Calculated properties

Calculations on tetragonal CmVO4 (space group I41/amd) (element: Li) with DFT-r2SCAN yield a maximum lattice strain upon complete lithium intercalation of 1.9 %, an average voltage V_ave on Li uptake of 1.32 V and a theoretical specific capacity for lithium insertion of 73 mAh/g.

Calculations on rhombohedral Mn2FeNbO6 (space group R3) (element: Li) with r2SCAN+U yield a maximum lattice strain upon complete lithium intercalation of 8.7 %, an average voltage V_ave on Li uptake of 1.74 V and a theoretical specific capacity for lithium insertion of 74 mAh/g.

Calculations on monoclinic Li2NiMn2TiO8 (space group C2/m) with r2SCAN+U yield a maximum lattice strain upon complete lithium intercalation of 4.2 %.